Computed values

When hafnium zirconate(010) [No. 59] (5.4 Å film) is calculated with RPBE, the electron affinity is 2.1 eV. We ran RPBE on Cd(Al) (next to 1 Al and 3 S) in a sheet of Al₂SeS (4.17% Cd) and found that its net spin moment of the cell is 1 μB and its largest spin moment on one atom is 0.087 μB. We ran PBE+D3(BJ) on a 2D slab of In₅GaSe₆ [No. 8] (2 layers) and found that its calculated band gap is 1.1 eV. We ran PBE on ferroelectric lithium metatantalate(112̄0) (7.8 Å film) and found that its ionization energy is 7.0 eV.